monoclinic (P21/c) Hf0.5Zr0.5O2 with Ce on 9.38% of the cation sites, stress-free, one quasi-random Zr15Hf14Ce3O64 cell / DFT-HSE06 (remark: not checked against measurements) / calculated electronic band gap (counting any defect levels) 4.18 eV